First-principles data

* L12 NbRu3, Ag dopant on a Ru site, 1/24 substitution: r2SCAN substitution energy 0.86 eV